Computed values

formula & symmetry & case & method & result & experiment \\
\hline
Al$_{2}$SiO$_{5}$ & No. 62 & using the Ga$_{2}$SiO$_{5}$ cell parameters & rSCAN & directionally averaged hole effective mass (harmonic mean) 2.696 m_0 & - \\
Pt$_{3}$Cu & No. 47 & +2.4% strain applied along the [001] axis & WC & near-Fermi-level density of states (DOS, window half-width ≈ 0.2 eV) 1.437 states/eV per atom; mean Fermi speed 2.644 10⁵ m/s & - \\
SnTi$_{2}$O$_{6}$ & No. 5 & - & DFT (PBEsol) & theoretical VBM–CBM gap 3.67 eV & - \\
Ti$_{2}$CN & No. 65 & shear strain of +1.5% between the [100] and [010] directions & DFT (PBEsol) & near-Fermi-level density of states (DOS, window half-width ≈ 0.4 eV) 0.307 states/eV per atom & - \\
ZrGeO$_{4}$ (zirconium germanate) & No. 125 & - & hybrid DFT (HSE06) & theoretical E$_{g}$ (direct) 5.465 eV & - \\
RhCo & No. 166 & +3.6% biaxial strain in (11-20), no Poisson relaxation & DFT (PBE) & theoretical VBM–CBM gap 0.00 eV & - \\
CuAl2-type chromium diantimonide & - & ferromagnetic & DFT (PBEsol) & a-axis lattice constant 6.415 Å; length of lattice vector c 5.659 Å; ρ$_{calc}$ 8.430 g/cm³; mean nearest-neighbour (NN) spacing 2.795 Å & CrSb2 (loellingite, Pnnm): density 7.24 g/cm³ \\
NiZnSn$_{8}$ & No. 21 & (100) in-plane biaxial strain of +1.5% & PET-MAD-S 1.6 (machine-learned potential) & V/N 24.4 Å^3/atom & - \\